Simulation summary

When the gas-phase reaction SnF4(SMe2) → SnF4 + Me2S is calculated with PBE0-D3(BJ), the Sn-S distance to the leaving ligand in the reactant is 2.619 Å, the total Wiberg-Mayer bond order to the leaving ligand is 0.47, the relaxed force constant of the bond that breaks is 79 N/m, the Bader charge on the leaving ligand in the reactant is 0.25 e and the electronic dissociation energy to unrelaxed fragments is 150 kJ/mol.